Computed values

A surface O atom (bonded to 2 Zr, and to Ge of the adsorbate; 0.1 Å above the adsorbate-free surface's top heavy atom) beside reacted GeCl4 (split into Cl3Ge (on O and Zr) and Cl (on Zr)) on clean m-ZrO2(-111) (coverage 0.75 per nm²) was studied in r²SCAN+rVV10 (remark: other products may be lower), where its smallest bonded O–Zr distance equals 2.20 angstrom, its O-Zr bond length (max) equals 2.28 angstrom and its surface–adsorbate O–Ge bond length equals 1.72 angstrom.